Calculated properties

compound; space group; method; theoretical energy gap [eV]
tetragonal Ge3InIr4Mg2; #115; mBEEF; 0.00